Computed values

marcasite-type OsP2(010) surface (Pnnm, orthorhombic), 17.7 Å thick film; revTPSS; surface energy 2.0 J/m2
tetragonal Ni2CoFe(110) surface (P4mm, tetragonal), 5.2 Å thick film; PET-OMat-S (machine-learned potential); surface energy 2.5 J/m2
trigonal Al2NP(11-20) surface (P3m1, trigonal), 6.9 Å thick film; PBE+D3(BJ); surface energy 0.8 J/m2
SrCu2Sb2 (P4/nmm), (100) surface, 9.1 Å film; DFT-r2SCAN; surface energy 0.6 J/m2
tetragonal CsO2(001) surface, 17.9 Å thick film; DFT-r2SCAN (remark: doubtful: it includes the strain energy of another functional's geometry); surface energy 0.1 J/m2
tetragonal HfTi2CN2(110) surface (I4/mmm, tetragonal), 4.4 Å thick film; revPBE (remark: doubtful: it includes the strain energy of another functional's geometry); surface energy 1.3 J/m2
Hf2TiC3 (I4/mmm), (110) surface, 4.5 Å film; DFT-PBEsol; surface energy 2.0 J/m2
CoAuSi2 (Pmn21), (100) surface, 7.0 Å film; PET-OMat-S (machine-learned potential); surface energy 1.2 J/m2